Relaxed structures from a DFT study of C on Sb's site at the Al core of the 30° Shockley partial in AlSb (F-43m)

They can include metastable forms and reference structures, such as a clean host or a free molecule. Learned potentials proposed many of the starting structures, and made any amorphous part.

The defect in the dipole's cell (Al288CSb287, charge -1), relaxed in r2SCAN:
576
Lattice="23.3494 -21.4254 1.0394 22.1577 21.4254 -0.9375 0 0 17.4789" pbc="T T T"
Sb 13.609 10.245 -0.403
Al 16.145 11.145 -0.279
Al 31.312 11.138 -0.328
Sb 16.167 13.838 -0.265
Sb 18.732 6.683 -0.217
Sb 26.323 6.675 -0.173
Al 21.26 7.566 -0.175
Al 28.837 7.568 -0.233
Sb 21.233 10.243 -0.195
Sb 28.801 10.236 -0.236
Al 23.761 11.13 -0.184
Al 18.714 14.706 -0.171
Al 26.288 14.702 -0.175
Sb 23.886 3.111 -0.085
Al 18.798 4.006 -0.142
Al 26.396 4.004 -0.101
Sb 23.764 13.806 -0.149
Sb 18.769 17.385 -0.089
Sb 26.319 17.376 -0.094
Al 16.523 0.436 0.033
Al 24.025 0.44 0.042
Al 21.312 18.288 -0.048
Sb 14.049 -0.471 0.061
Al 14.112 -3.147 0.273
Al 29.268 -3.11 0.272
Sb 31.909 -7.561 0.426
Sb 34.474 -3.912 0.445
Al 11.689 -6.814 0.5
Al 34.439 -6.623 0.529
Sb 11.674 -4.187 0.504
Sb 9.15 -7.633 0.651
Al 6.678 -3.132 0.793
Al 37.029 -3.058 0.902
Sb 6.756 -0.447 1.002
Al 4.288 0.461 1.044
Sb 44.82 -0.453 1.149
Al 42.323 0.461 1.192
Sb 37.164 -0.4 1.319
Sb 4.599 3.131 1.319
Al 7.18 3.985 1.411
Sb 7.235 6.675 1.499
Sb 35.04 3.256 1.639
Al 37.55 4.073 1.614
Sb 37.61 6.737 1.641
Al 9.788 7.534 1.691
Sb 12.429 3.054 1.817
Al 32.624 7.554 1.762
Sb 32.593 10.226 1.811
Al 12.339 11.163 1.757
Al 14.956 3.985 1.945
Sb 14.909 6.672 1.863
Sb 30.112 6.683 1.939
Sb 17.426 10.252 1.92
Al 30.243 4.018 1.966
Sb 22.536 6.676 2.019
Al 17.442 7.568 1.952
Al 25.057 7.563 2.012
Sb 25.02 10.235 1.999
Al 19.962 11.132 1.986
Al 27.54 11.122 1.958
Sb 19.976 13.811 2.016
Sb 27.53 13.79 1.995
Al 22.508 14.702 2.044
Sb 20.089 3.118 2.066
Sb 27.718 3.121 2.062
Al 22.609 4.002 2.089
Sb 22.554 17.379 2.127
Al 25.085 18.285 2.113
Sb 10.365 -0.657 2.181
Sb 25.305 -0.453 2.239
Sb 32.736 -0.448 2.161
Al 12.753 0.405 2.224
Al 20.257 0.446 2.228
Al 27.803 0.452 2.221
Sb 20.314 -18.286 2.344
Al 22.86 -17.393 2.334
Sb 17.758 -0.45 2.254
Sb 22.971 -14.717 2.432
Al 25.507 -13.83 2.449
Al 22.992 -6.686 2.447
Sb 22.935 -4.012 2.373
Al 17.875 -3.124 2.386
Al 25.453 -3.124 2.386
Al 17.957 -13.801 2.501
Sb 25.538 -11.15 2.479
Sb 17.976 -11.133 2.526
Al 28.073 -10.268 2.532
Al 20.492 -10.246 2.479
Sb 20.473 -7.573 2.459
Sb 28.068 -7.587 2.502
Al 15.424 -6.701 2.53
Sb 15.376 -4.03 2.463
Sb 30.561 -4.015 2.491
Al 33.08 -3.075 2.547
Al 30.599 -6.695 2.585
Al 35.05 0.762 2.583
Sb 33.161 -11.187 2.685
Al 12.944 -10.292 2.66
Sb 12.932 -7.639 2.687
Sb 35.712 -7.56 2.742
Al 10.403 -3.235 2.668
Al 7.89 -6.75 2.856
Sb 7.893 -4.093 2.936
Al 38.261 -6.705 2.966
Sb 38.325 -4.025 3.052
Al 40.885 -3.142 3.155
Sb 3.047 -0.456 3.218
Al 8.172 0.414 3.175
Al 0.561 0.459 3.266
Sb 41.127 -0.472 3.376
Al 38.641 0.414 3.447
Sb 8.479 3.073 3.598
Sb 38.784 3.104 3.742
Al 36.375 7.62 3.846
Al 11.065 3.898 3.933
Al 33.885 4.157 3.925
Sb 11.067 6.609 3.907
Sb 33.847 6.794 3.981
Al 13.602 7.542 4.022
Sb 13.608 10.243 3.967
Al 31.335 11.112 4.025
Al 28.85 7.569 4.133
Sb 28.812 10.236 4.13
Al 16.149 11.128 4.099
Sb 16.175 13.813 4.122
Sb 16.27 3.108 4.169
Sb 31.444 3.109 4.177
Al 18.798 4.004 4.233
Al 26.431 4.003 4.247
Sb 18.729 6.684 4.155
Sb 26.336 6.674 4.194
Al 21.26 7.565 4.196
Sb 21.233 10.243 4.177
Al 23.761 11.13 4.189
Sb 23.765 13.808 4.222
Al 18.716 14.696 4.208
Al 26.292 14.702 4.195
Sb 23.912 3.116 4.277
Sb 18.775 17.373 4.299
Sb 26.328 17.378 4.277
Al 21.314 18.281 4.331
Sb 29.037 -0.46 4.436
Sb 21.544 -0.446 4.42
Al 16.459 0.437 4.417
Al 24.047 0.445 4.416
Al 31.531 0.421 4.372
Sb 24.125 -18.287 4.512
Al 26.68 -17.396 4.543
Al 21.661 -3.118 4.548
Sb 13.961 -0.473 4.47
Al 19.125 -17.391 4.582
Sb 26.77 -14.716 4.636
Al 21.727 -13.821 4.629
Sb 24.26 -7.58 4.64
Al 19.21 -6.683 4.645
Sb 19.153 -4.012 4.574
Sb 26.732 -4.024 4.593
Al 14.103 -3.144 4.646
Al 29.253 -3.124 4.639
Sb 19.207 -14.715 4.664
Al 29.317 -13.841 4.712
Sb 29.353 -11.152 4.73
Sb 21.75 -11.144 4.661
Al 24.274 -10.257 4.662
Al 16.722 -10.243 4.72
Sb 16.699 -7.577 4.706
Al 26.787 -6.699 4.673
Sb 14.218 -11.154 4.822
Al 31.895 -10.267 4.846
Sb 31.911 -7.567 4.791
Sb 34.477 -3.913 4.784
Al 11.661 -6.73 4.871
Al 34.443 -6.623 4.89
Sb 11.62 -4.067 4.877
Sb 9.155 -7.646 5.013
Al 6.701 -3.155 5.163
Al 37.06 -3.108 5.232
Al 35.117 0.752 5.215
Sb 6.846 -0.471 5.331
Al 4.353 0.449 5.4
Sb 44.828 -0.462 5.545
Sb 37.419 -0.476 5.647
Al 42.345 0.457 5.594
Sb 4.598 3.126 5.685
Al 7.178 3.985 5.769
Al 37.602 4.099 5.943
Sb 7.234 6.674 5.864
Sb 37.636 6.753 6.013
Sb 35.113 3.259 6.128
Al 9.788 7.53 6.06
Al 12.336 11.161 6.127
Sb 12.407 3.049 6.186
Sb 14.902 6.665 6.235
Al 32.601 7.612 6.202
Sb 32.585 10.267 6.218
Al 14.944 3.975 6.318
Sb 30.106 6.683 6.319
Al 17.437 7.562 6.326
Sb 17.424 10.246 6.301
Al 27.548 11.116 6.328
Sb 20.108 3.122 6.435
Al 30.179 4.014 6.353
Sb 22.543 6.677 6.388
Al 25.066 7.557 6.381
Sb 25.027 10.23 6.368
Al 19.96 11.128 6.36
Sb 19.977 13.807 6.395
Sb 27.532 13.783 6.366
Al 22.509 14.701 6.417
Sb 32.992 -0.379 6.517
Sb 27.679 3.112 6.456
Al 22.634 4.003 6.457
Sb 22.557 17.378 6.505
Al 25.087 18.287 6.483
Sb 25.305 -0.455 6.627
Sb 17.776 -0.449 6.597
Al 12.645 0.399 6.633
Al 27.806 0.442 6.611
Al 20.271 0.45 6.586
Al 22.899 -17.389 6.725
Sb 22.933 -4.011 6.748
Sb 20.372 -18.291 6.751
Sb 22.982 -14.712 6.807
Al 25.513 -13.821 6.823
Sb 20.475 -7.569 6.833
Al 22.993 -6.684 6.819
Sb 15.381 -4.029 6.826
Sb 30.592 -3.992 6.848
Al 17.88 -3.122 6.751
Al 25.451 -3.127 6.759
Al 17.984 -13.791 6.864
Sb 17.983 -11.124 6.897
Sb 25.546 -11.141 6.851
Al 28.081 -10.259 6.904
Al 20.499 -10.24 6.85
Sb 28.082 -7.575 6.871
Al 15.43 -6.698 6.896
Al 30.615 -6.679 6.948
Al 33.117 -3.039 6.886
Al 12.95 -10.29 7.015
Sb 12.936 -7.637 7.02
Sb 33.16 -11.191 7.056
Sb 35.707 -7.561 7.111
Al 10.394 -3.244 7.126
Al 7.897 -6.774 7.23
Al 38.258 -6.716 7.342
Sb 7.888 -4.112 7.321
Sb 38.315 -4.035 7.426
Al 40.873 -3.143 7.531
Sb 10.413 -0.651 7.553
Sb 3.07 -0.453 7.57
Al 8.04 0.439 7.576
Al 0.582 0.459 7.639
Sb 41.104 -0.467 7.775
Al 38.642 0.498 7.813
Sb 8.456 3.088 7.968
Sb 38.788 3.158 8.116
Al 36.386 7.622 8.223
Al 11.057 3.893 8.309
Sb 11.062 6.607 8.28
Sb 13.606 10.247 8.338
Al 33.892 4.077 8.397
Sb 33.876 6.733 8.37
Al 13.598 7.544 8.393
Al 31.329 11.108 8.436
Sb 16.278 3.106 8.534
Sb 18.733 6.684 8.524
Al 28.847 7.561 8.515
Sb 21.235 10.242 8.546
Sb 28.809 10.228 8.507
Al 16.145 11.137 8.477
Sb 16.168 13.828 8.508
Sb 31.426 3.141 8.566
Al 18.8 4.006 8.595
Sb 26.333 6.671 8.573
Al 21.262 7.565 8.564
Al 23.763 11.129 8.555
Sb 23.765 13.805 8.592
Al 18.713 14.702 8.581
Al 26.29 14.699 8.564
Sb 26.32 17.374 8.647
Al 31.648 0.484 8.676
Sb 23.916 3.114 8.663
Al 26.436 4.001 8.652
Sb 18.767 17.382 8.677
Al 21.311 18.286 8.705
Sb 14.047 -0.472 8.799
Sb 29.143 -0.45 8.786
Sb 21.531 -0.445 8.797
Al 16.52 0.436 8.772
Al 24.039 0.442 8.795
Sb 24.133 -18.288 8.91
Al 26.688 -17.398 8.921
Sb 19.147 -4.009 8.947
Al 21.657 -3.117 8.921
Al 19.147 -17.38 8.963
Sb 19.213 -14.705 9.038
Sb 26.772 -14.717 9.007
Al 21.733 -13.815 9.002
Sb 21.756 -11.138 9.031
Al 24.28 -10.251 9.033
Sb 24.27 -7.573 9.01
Al 19.205 -6.681 9.017
Al 26.797 -6.69 9.041
Sb 26.75 -4.012 8.96
Al 14.112 -3.149 9.012
Al 29.277 -3.122 8.998
Al 29.321 -13.846 9.083
Sb 29.354 -11.155 9.101
Al 16.718 -10.245 9.092
Sb 16.692 -7.577 9.079
Sb 34.454 -3.919 9.149
Sb 14.208 -11.145 9.194
Al 31.894 -10.268 9.216
Sb 31.906 -7.567 9.16
Al 11.69 -6.819 9.24
Sb 11.674 -4.191 9.243
Al 34.437 -6.632 9.262
Sb 9.157 -7.656 9.399
Al 6.68 -3.135 9.53
Al 37.023 -3.137 9.599
Sb 6.755 -0.45 9.744
Al 4.287 0.461 9.792
Sb 37.339 -0.464 9.95
Sb 44.83 -0.455 9.921
Al 42.34 0.465 9.979
Sb 4.6 3.131 10.063
Al 7.181 3.986 10.152
Sb 7.235 6.676 10.241
Al 37.612 4.088 10.352
Sb 37.622 6.748 10.397
Al 9.789 7.536 10.432
Al 35.104 0.753 10.475
Al 12.338 11.167 10.499
Sb 12.429 3.054 10.553
Sb 14.908 6.673 10.601
Al 32.637 7.534 10.612
Sb 32.6 10.211 10.605
Sb 35.085 3.339 10.718
Al 14.955 3.986 10.681
Sb 30.115 6.686 10.701
Al 17.442 7.566 10.694
Sb 17.427 10.249 10.67
Sb 25.021 10.234 10.737
Al 19.963 11.131 10.728
Al 27.541 11.121 10.698
Sb 27.533 13.788 10.732
Sb 20.09 3.117 10.802
Al 22.61 4.002 10.823
Al 30.246 4.027 10.798
Sb 22.536 6.676 10.757
Al 25.057 7.562 10.752
Sb 19.977 13.811 10.764
Al 22.51 14.702 10.786
Sb 10.365 -0.657 10.9
Sb 27.731 3.118 10.851
Sb 22.556 17.378 10.875
Al 25.087 18.285 10.855
Sb 17.754 -0.451 10.993
Sb 25.348 -0.448 10.981
Sb 32.833 -0.438 10.984
Al 12.751 0.405 10.961
Al 20.251 0.446 10.966
Al 27.863 0.448 10.962
Al 22.872 -17.39 11.112
Sb 22.945 -4.006 11.116
Al 17.873 -3.124 11.127
Al 25.467 -3.12 11.128
Sb 20.327 -18.284 11.163
Sb 22.975 -14.714 11.183
Al 17.973 -13.796 11.238
Al 25.511 -13.826 11.195
Sb 25.542 -11.145 11.223
Al 20.497 -10.242 11.219
Sb 20.479 -7.569 11.201
Sb 28.076 -7.578 11.243
Al 22.998 -6.681 11.188
Sb 15.374 -4.031 11.204
Sb 30.574 -4.004 11.226
Sb 17.981 -11.129 11.266
Al 28.078 -10.262 11.274
Al 15.424 -6.702 11.273
Al 30.61 -6.69 11.321
Al 33.109 -3.106 11.285
Sb 33.16 -11.184 11.428
Al 12.947 -10.296 11.406
Sb 12.931 -7.642 11.429
Al 10.404 -3.233 11.404
Sb 35.704 -7.551 11.486
Al 7.891 -6.75 11.592
Al 38.245 -6.678 11.723
Sb 7.896 -4.093 11.671
Sb 38.279 -3.977 11.826
Al 40.85 -3.126 11.901
Al 8.18 0.414 11.91
Sb 3.048 -0.457 11.97
Al 0.563 0.459 12.031
Sb 41.03 -0.444 12.133
Al 38.564 0.55 12.202
Sb 8.485 3.074 12.335
Sb 38.647 3.193 12.609
Sb 11.07 6.612 12.646
Al 36.368 7.612 12.618
Al 11.07 3.9 12.672
Sb 13.609 10.248 12.707
Sb 33.894 6.65 12.804
Al 13.604 7.545 12.761
Al 16.146 11.142 12.841
Al 31.324 11.134 12.781
Sb 16.267 3.108 12.905
Sb 18.729 6.68 12.894
Sb 26.329 6.677 12.936
Al 21.258 7.564 12.934
Al 28.842 7.574 12.889
Sb 21.234 10.241 12.915
Sb 28.807 10.241 12.873
Al 23.761 11.13 12.925
Sb 16.167 13.835 12.868
Al 18.711 14.71 12.947
Al 26.294 14.702 12.932
Sb 23.893 3.112 13.017
Sb 31.539 3.179 13.012
Al 18.794 4.002 12.967
Al 26.404 4.006 13.001
Sb 23.769 13.806 12.96
Sb 18.758 17.392 13.039
Sb 26.333 17.377 13.014
Al 24.045 0.441 13.141
Al 21.303 18.287 13.071
Sb 13.957 -0.472 13.208
Sb 21.543 -0.45 13.152
Sb 29.112 -0.446 13.185
Al 16.454 0.437 13.155
Al 31.59 0.527 13.176
Sb 24.141 -18.288 13.276
Al 26.692 -17.393 13.293
Sb 19.151 -4.017 13.313
Sb 26.755 -4.009 13.336
Al 21.659 -3.123 13.287
Al 34.099 3.99 13.281
Al 19.05 -17.384 13.374
Sb 19.191 -14.714 13.415
Sb 26.773 -14.713 13.38
Al 21.718 -13.821 13.375
Sb 21.746 -11.144 13.404
Al 24.274 -10.253 13.405
Sb 16.697 -7.586 13.448
Sb 24.268 -7.575 13.382
Al 19.206 -6.689 13.385
Al 26.797 -6.688 13.415
Al 14.102 -3.142 13.386
Al 29.285 -3.114 13.388
Al 29.32 -13.837 13.454
Sb 29.354 -11.148 13.472
Al 16.717 -10.255 13.464
Sb 31.905 -7.56 13.536
Sb 34.441 -3.916 13.543
Sb 14.213 -11.163 13.567
Al 31.894 -10.263 13.59
Al 11.659 -6.725 13.61
Al 34.436 -6.632 13.644
Sb 11.618 -4.062 13.616
Sb 9.149 -7.629 13.757
Al 6.704 -3.151 13.897
Al 36.958 -3.007 13.983
Sb 6.858 -0.468 14.068
Al 4.367 0.451 14.139
Sb 44.776 -0.454 14.289
Sb 37.142 -0.275 14.333
Al 42.278 0.467 14.351
Sb 4.615 3.126 14.426
Al 7.19 3.987 14.509
Sb 7.24 6.677 14.603
Al 37.022 3.957 14.78
Sb 37.545 6.626 14.768
Al 9.793 7.534 14.8
Al 35.068 1.364 14.881
Sb 12.41 3.05 14.926
C 35.092 3.319 14.911
Al 32.617 7.617 14.947
Al 12.341 11.166 14.868
Sb 14.903 6.665 14.973
Sb 17.426 10.246 15.033
Sb 32.581 10.272 14.953
Al 14.946 3.975 15.057
Al 30.15 4.017 15.138
Sb 22.535 6.676 15.125
Sb 30.109 6.691 15.06
Al 17.438 7.562 15.063
Al 25.055 7.562 15.12
Sb 25.02 10.234 15.106
Al 19.962 11.13 15.095
Al 27.54 11.122 15.068
Sb 19.979 13.81 15.125
Sb 27.529 13.789 15.105
Sb 20.093 3.118 15.171
Sb 27.653 3.113 15.196
Al 22.612 4.003 15.193
Al 22.511 14.702 15.151
Sb 22.56 17.379 15.235
Al 25.091 18.287 15.217
Sb 17.772 -0.452 15.333
Sb 25.292 -0.462 15.347
Al 20.266 0.447 15.318
Al 27.787 0.445 15.332
Sb 32.981 -0.27 15.369
Al 12.645 0.4 15.374
Sb 20.347 -18.286 15.502
Al 22.885 -17.385 15.468
Sb 22.978 -14.709 15.549
Sb 22.928 -4.023 15.485
Al 17.877 -3.124 15.488
Al 25.447 -3.133 15.496
Al 17.905 -13.87 15.61
Al 25.513 -13.815 15.563
Sb 17.945 -11.184 15.638
Sb 25.551 -11.133 15.591
Al 20.465 -10.274 15.59
Al 28.088 -10.243 15.645
Sb 20.46 -7.595 15.572
Sb 28.098 -7.553 15.614
Al 15.428 -6.7 15.635
Al 22.98 -6.699 15.558
Sb 15.379 -4.031 15.565
Sb 30.63 -3.935 15.608
Al 30.635 -6.641 15.698
Al 33.177 -2.99 15.682
Sb 33.164 -11.186 15.796
Al 12.944 -10.286 15.756
Sb 12.933 -7.634 15.758
Sb 35.708 -7.555 15.857
Al 10.395 -3.238 15.867
Al 7.888 -6.753 15.967
Al 38.241 -6.654 16.068
Sb 7.886 -4.097 16.06
Sb 38.269 -3.949 16.156
Al 40.843 -3.115 16.265
Sb 10.421 -0.648 16.313
Sb 3.071 -0.453 16.298
Al 8.048 0.44 16.315
Al 0.581 0.459 16.36
Sb 40.963 -0.434 16.506
Al 38.458 0.52 16.628
Al 34.133 3.936 16.628
Sb 8.462 3.088 16.709
Sb 38.629 3.185 16.798
Al 36.353 7.619 16.948
Al 11.061 3.893 17.049
Sb 11.066 6.607 17.019
Sb 33.893 6.618 17.04
Al 13.601 7.543 17.132
Sb 31.555 3.183 17.235
Sb 16.276 3.106 17.275
Sb 21.52 -0.451 17.529
Sb 29.059 -0.445 17.524
Al 31.523 0.532 17.462
Sb 24.144 -18.289 17.633
Al 19.033 -17.383 17.66
Al 26.695 -17.395 17.653
Sb 26.775 -14.715 17.743
Al 21.712 -13.824 17.737
Sb 24.263 -7.579 17.748
Sb 19.142 -4.015 17.683
Sb 26.744 -4.014 17.699
Al 21.651 -3.123 17.657
Sb 19.185 -14.715 17.776
Al 29.323 -13.844 17.82
Sb 29.356 -11.153 17.839
Sb 21.743 -11.148 17.768
Al 16.709 -10.255 17.829
Al 24.27 -10.257 17.771
Sb 16.689 -7.585 17.816
Al 19.199 -6.688 17.754
Al 26.791 -6.692 17.781
Sb 14.2 -11.148 17.932
Al 31.895 -10.263 17.955
